Q: What does PBEsol on r²SCAN+rVV10 geometries give for a wurtzite-type Al0.67Sc0.33N(0001) capacitor with Ti-terminated TiN(111) electrodes at zero bias (8 cation planes thick, ordered alloy with zigzag chains of the rarer cation, rock-salt TiN strained to fit the film, abrupt single-domain model, with 1/3 N removed for each outermost cation at its top interface, polarized toward the top interface) (remark: not checked against measurements; the electrode is strained by up to 5.6%)?
A: The out-of-plane electric field E_film (negative if opposed to the polarization P) is -0.4 MV/cm.

Task: estimate the TASK on r²SCAN+rVV10 geometries result for a shorted capacitor of tetragonal (P4mm) KNbO3 (001) between Rh(001) electrodes (17 cation planes thick, ending in NbO2, fcc Rh strained to fit the film, abrupt single-domain model) (remark: not checked against measurements; sensitive to the k-mesh; carriers spilled into the film in r2SCAN+rVV10, so barriers and fields reflect a pinned band edge, not the interface).
Answer: out-of-plane electric field E_film (negative if opposed to the polarization P) -2.4 MV/cm

Q: What does LDA on r²SCAN+rVV10 geometries give for a shorted capacitor of polar (Pca21) Hf0.5Zr0.5O2 (001) between Si-ended CoSi2(001) electrodes (8 cation planes thick, ordered alloy, fluorite-type CoSi2 strained to fit the film, abrupt single-domain model, polarization counted from cubic fluorite, with 1 O removed for each outermost cation at its top interface, polarized toward the top interface) (remark: not checked against measurements; the electrode is strained by up to 5.1%)?
A: The out-of-plane electric field E_film (negative if opposed to the polarization P) is -3.8 MV/cm.

Task: estimate the LDA on r²SCAN+rVV10 geometries result for a shorted metal-ferroelectric-metal structure of Pca2_1 HfO2(001) with B-terminated ZrB2(0001) as top and bottom electrodes (8 cation planes thick, AlB2-type ZrB2 strained to fit the film, abrupt single-domain model, polarization counted from cubic fluorite) (remark: not checked against measurements).
Answer: out-of-plane electric field E_film (negative if opposed to the polarization P) 3.8 MV/cm

Q: What does LDA on r²SCAN+rVV10 geometries give for a short-circuited Pt(001)/BaTiO3(001)/Pt(001) capacitor with a tetragonal P4mm film (17 cation planes thick, ending in BaO, at -1% biaxial strain, fcc Pt strained to fit the film, abrupt single-domain model) (remark: not checked against measurements)?
A: The out-of-plane electric field E_film (negative if opposed to the polarization P) is 1.1 MV/cm.

Q: What does r²SCAN+rVV10 give for a shorted capacitor of wurtzite AlN (0001) between Pd(111) electrodes (8 cation planes thick, fcc Pd strained to fit the film, abrupt single-domain model) (remark: not checked against measurements)?
A: The out-of-plane electric field E_film (negative if opposed to the polarization P) is -2.1 MV/cm.

Task: estimate the r²SCAN+rVV10 result for a shorted metal-ferroelectric-metal structure of Pca2_1 Hf0.5Zr0.5O2(111) with Ru(0001) as top and bottom electrodes (6 cation planes thick, ordered alloy, hcp Ru strained to fit the film, abrupt single-domain model, polarization counted from cubic fluorite, with Y in place of all the outermost cations and 1/2 O removed for each outermost cation at its top interface, polarized toward the top interface) (remark: not checked against measurements).
Answer: out-of-plane electric field E_film (negative if opposed to the polarization P) 1.9 MV/cm

Q: What does PBEsol on r²SCAN+rVV10 geometries give for a tetragonal KNbO3(001) film (space group P4mm) between two short-circuited VO2-terminated SrVO3(001) electrodes (17 cation planes thick, ending in KO, cubic perovskite SrVO3 strained to fit the film, abrupt single-domain model) (remark: not checked against measurements; sensitive to the k-mesh; sensitive to spin; carriers spilled into the film in r2SCAN+rVV10, so barriers and fields reflect a pinned band edge, not the interface)?
A: The out-of-plane electric field E_film (negative if opposed to the polarization P) is -0.6 MV/cm.

Task: estimate the r²SCAN+rVV10 result for a wurtzite-type Al0.67Sc0.33N(0001) capacitor with Ti-terminated TiC(111) electrodes at zero bias (8 cation planes thick, ordered alloy with zigzag chains of the rarer cation, rock-salt TiC strained to fit the film, abrupt single-domain model) (remark: not checked against measurements; the electrode is strained by up to 7.1%; a band edge is near the Fermi level in r2SCAN+rVV10, so carriers may spill into the film).
Answer: out-of-plane electric field E_film (negative if opposed to the polarization P) -2.7 MV/cm

Q: What does PBEsol on r²SCAN+rVV10 geometries give for a short-circuited Mo(110)/wurtzite AlN(0001)/Mo(110) capacitor (6 cation planes thick, bcc Mo strained to fit the film, abrupt single-domain model) (remark: not checked against measurements; the film is so thin that its interfaces distort its middle)?
A: The out-of-plane electric field E_film (negative if opposed to the polarization P) is 4.9 MV/cm.

Q: What does RPBE on r²SCAN+rVV10 geometries give for a shorted metal-ferroelectric-metal structure of Pca2_1 ZrO2(001) with Ag(111) as top and bottom electrodes (8 cation planes thick, fcc Ag strained to fit the film, abrupt single-domain model, polarization counted from cubic fluorite) (remark: not checked against measurements; the electrode is strained by up to 5.3%)?
A: The out-of-plane electric field E_film (negative if opposed to the polarization P) is -0.8 MV/cm.

Q: What does r²SCAN+rVV10 give for a short-circuited Al(111)/wurtzite AlN(0001)/Al(111) capacitor (6 cation planes thick, fcc Al strained to fit the film, abrupt single-domain model) (remark: not checked against measurements; the film is so thin that its interfaces distort its middle; an electrode reconstructed)?
A: The out-of-plane electric field E_film (negative if opposed to the polarization P) is 0.8 MV/cm.

Q: What does LDA on r²SCAN+rVV10 geometries give for a shorted capacitor of tetragonal (P4mm) BaTiO3 (001) between Co-ended CoAl(001) electrodes (16 cation planes thick, ending in TiO2 below and BaO above, CsCl-type CoAl strained to fit the film, abrupt single-domain model, polarized away from the top interface) (remark: not checked against measurements; sensitive to spin; carriers spilled into the film in r2SCAN+rVV10, so barriers and fields reflect a pinned band edge, not the interface)?
A: The out-of-plane electric field E_film (negative if opposed to the polarization P) is -1.7 MV/cm.

Task: estimate the RPBE on r²SCAN+rVV10 geometries result for a short-circuited Ir(001)/BaTiO3(001)/Ir(001) capacitor with a tetragonal P4mm film (16 cation planes thick, ending in TiO2 below and BaO above, fcc Ir strained to fit the film, abrupt single-domain model, polarized away from the top interface) (remark: not checked against measurements; carriers spilled into the film in r2SCAN+rVV10, so barriers and fields reflect a pinned band edge, not the interface).
Answer: out-of-plane electric field E_film (negative if opposed to the polarization P) -0.5 MV/cm

Q: What does LDA on r²SCAN+rVV10 geometries give for a shorted capacitor of tetragonal (P4mm) PbTiO3 (001) between Rh(001) electrodes (17 cation planes thick, ending in TiO2, fcc Rh strained to fit the film, abrupt single-domain model) (remark: not checked against measurements; carriers spilled into the film in r2SCAN+rVV10, so barriers and fields reflect a pinned band edge, not the interface)?
A: The out-of-plane electric field E_film (negative if opposed to the polarization P) is -2.4 MV/cm.

Task: estimate the TASK on r²SCAN+rVV10 geometries result for a shorted capacitor of tetragonal (P4mm) KNbO3 (001) between Al(001) electrodes (17 cation planes thick, ending in NbO2, fcc Al strained to fit the film, abrupt single-domain model) (remark: not checked against measurements; sensitive to the k-mesh; carriers spilled into the film in r2SCAN+rVV10, so barriers and fields reflect a pinned band edge, not the interface).
Answer: out-of-plane electric field E_film (negative if opposed to the polarization P) 0.0 MV/cm

Q: What does LDA on r²SCAN+rVV10 geometries give for a shorted metal-ferroelectric-metal structure of Pca2_1 Hf0.5Zr0.5O2(001) with W(110) as top and bottom electrodes (8 cation planes thick, ordered alloy, at -1% biaxial strain, bcc W strained to fit the film, abrupt single-domain model, polarization counted from cubic fluorite) (remark: not checked against measurements)?
A: The out-of-plane electric field E_film (negative if opposed to the polarization P) is 1.0 MV/cm.

Task: estimate the self-consistent HSE06 on r²SCAN+rVV10 geometries result for a wurtzite-type Al0.67Sc0.33N(0001) capacitor with N-terminated NbN(111) electrodes at zero bias (8 cation planes thick, ordered alloy with zigzag chains of the rarer cation, rock-salt NbN strained to fit the film, abrupt single-domain model) (remark: not checked against measurements; the electrode is strained by up to 5.0%; an electrode reconstructed; a hybrid is unreliable in the metal).
Answer: out-of-plane electric field E_film (negative if opposed to the polarization P) -0.3 MV/cm

Q: What does PBEsol on r²SCAN+rVV10 geometries give for a short-circuited Pt(111)/wurtzite Al0.67Sc0.33N(0001)/Pt(111) capacitor (8 cation planes thick, ordered alloy with zigzag chains of the rarer cation, fcc Pt strained to fit the film, abrupt single-domain model, with Al in place of all the outermost cations at its top interface, polarized toward the top interface) (remark: not checked against measurements)?
A: The out-of-plane electric field E_film (negative if opposed to the polarization P) is 0.9 MV/cm.

Q: What does PBEsol on r²SCAN+rVV10 geometries give for the Ir(111)/Pca2_1-Hf0.5Zr0.5O2(111)/Ir(111) junction in short circuit (6 cation planes thick, ordered alloy, fcc Ir strained to fit the film, abrupt single-domain model, polarization counted from cubic fluorite) (remark: not checked against measurements)?
A: The out-of-plane electric field E_film (negative if opposed to the polarization P) is 0.9 MV/cm.

Task: estimate the r²SCAN+rVV10 result for a short-circuited Pt(001)/PbTiO3(001)/Pt(001) capacitor with a tetragonal P4mm film (17 cation planes thick, ending in PbO, fcc Pt strained to fit the film, abrupt single-domain model, with Ca in place of all the outermost cations at its top interface, polarized away from the top interface) (remark: not checked against measurements).
Answer: out-of-plane electric field E_film (negative if opposed to the polarization P) -1.7 MV/cm

Q: What does RPBE on r²SCAN+rVV10 geometries give for a wurtzite-type AlN(0001) capacitor with V-terminated VN(111) electrodes at zero bias (8 cation planes thick, rock-salt VN strained to fit the film, abrupt single-domain model) (remark: not checked against measurements; the electrode is strained by up to 5.6%; an electrode reconstructed)?
A: The out-of-plane electric field E_film (negative if opposed to the polarization P) is 7.2 MV/cm.

Q: What does LDA on r²SCAN+rVV10 geometries give for a shorted capacitor of monoclinic (P21/c) ZrO2 (001) between Mo(110) electrodes (8 cation planes thick, clamped to the polar phase's lattice, twofold axis a along the polar phase's long axis, bcc Mo strained to fit the film, abrupt single-domain model) (remark: not checked against measurements)?
A: The through-thickness electric field in the film (absolute value) is 0.2 MV/cm.

Task: estimate the LDA on r²SCAN+rVV10 geometries result for a shorted capacitor of tetragonal (P4mm) KNbO3 (001) between Co-ended CoAl(001) electrodes (17 cation planes thick, ending in NbO2, CsCl-type CoAl strained to fit the film, abrupt single-domain model) (remark: not checked against measurements; sensitive to the k-mesh; carriers spilled into the film in r2SCAN+rVV10, so barriers and fields reflect a pinned band edge, not the interface).
Answer: out-of-plane electric field E_film (negative if opposed to the polarization P) -2.1 MV/cm

Q: What does TASK on r²SCAN+rVV10 geometries give for a shorted metal-ferroelectric-metal structure of Pca2_1 ZrO2(001) with Pd(111) as top and bottom electrodes (8 cation planes thick, fcc Pd strained to fit the film, abrupt single-domain model, polarization counted from cubic fluorite) (remark: not checked against measurements; the electrode is strained by up to 5.9%)?
A: The out-of-plane electric field E_film (negative if opposed to the polarization P) is 2.1 MV/cm.

Task: estimate the r²SCAN+rVV10 result for a shorted metal-ferroelectric-metal structure of Pca2_1 HfO2(111) with N-terminated WN(0001) as top and bottom electrodes (6 cation planes thick, NiAs-type WN strained to fit the film, abrupt single-domain model, polarization counted from cubic fluorite) (remark: not checked against measurements; the electrode is strained by up to 5.0%; an electrode reconstructed).
Answer: out-of-plane electric field E_film (negative if opposed to the polarization P) 5.9 MV/cm

Task: estimate the LDA on r²SCAN+rVV10 geometries result for a shorted capacitor of wurtzite GaN (0001) between Rh(111) electrodes (8 cation planes thick, fcc Rh strained to fit the film, abrupt single-domain model) (remark: not checked against measurements).
Answer: out-of-plane electric field E_film (negative if opposed to the polarization P) 0.9 MV/cm

Task: estimate the PBEsol on r²SCAN+rVV10 geometries result for a short-circuited Pd(001)/KNbO3(001)/Pd(001) capacitor with a tetragonal P4mm film (16 cation planes thick, ending in NbO2 below and KO above, fcc Pd strained to fit the film, abrupt single-domain model, polarized toward the top interface, reached by spontaneous reversal from the opposite polarity) (remark: not checked against measurements; carriers spilled into the film in r2SCAN+rVV10, so barriers and fields reflect a pinned band edge, not the interface).
Answer: out-of-plane electric field E_film (negative if opposed to the polarization P) 1.5 MV/cm

Task: estimate the TASK on r²SCAN+rVV10 geometries result for a tetragonal P4mm PbTiO3(001) slab between two Rh-terminated RhAl(001) contacts held at the same potential (16 cation planes thick, ending in TiO2 below and PbO above, CsCl-type RhAl strained to fit the film, abrupt single-domain model, polarized toward the top interface) (remark: not checked against measurements; the electrode is strained by up to 7.8%).
Answer: out-of-plane electric field E_film (negative if opposed to the polarization P) -1.3 MV/cm

Q: What does LDA on r²SCAN+rVV10 geometries give for a short-circuited metal-insulator-metal stack of hexagonal wurtzite AlN(0001) with MoO2-terminated SrMoO3(001) on both sides (8 cation planes thick, cubic perovskite SrMoO3 strained to fit the film, single domain) (remark: not checked against measurements; an electrode reconstructed; an interface reacted; sensitive to spin)?
A: The out-of-plane electric field E_film (negative if opposed to the polarization P) is -6.9 MV/cm.

Q: What does r²SCAN+rVV10 give for a shorted metal-ferroelectric-metal structure of Pca2_1 Hf0.5Zr0.5O2(001) with Mo(110) as top and bottom electrodes (8 cation planes thick, ordered alloy, bcc Mo strained to fit the film, abrupt single-domain model, polarization counted from cubic fluorite, with 1 O removed for each outermost cation at its top interface, polarized away from the top interface) (remark: not checked against measurements)?
A: The out-of-plane electric field E_film (negative if opposed to the polarization P) is 0.9 MV/cm.

Q: What does r²SCAN+rVV10 give for a wurtzite-type AlN(0001) capacitor with Ti-terminated TiN(111) electrodes at zero bias (10 cation planes thick, rock-salt TiN strained to fit the film, abrupt single-domain model) (remark: not checked against measurements; sensitive to spin)?
A: The out-of-plane electric field E_film (negative if opposed to the polarization P) is 1.8 MV/cm.